DFT results

hybrid DFT (HSE06) gives Sn on In's site next to a vacancy of In in zinc-blende InP (F-43m) (remark: Sn_In–v_In(+1) can rearrange into a lower defect; Sn_In–v_In can rearrange into a lower defect; another spin is within 0.1 eV) a μ_spin(q = +1) of 1 μ_B.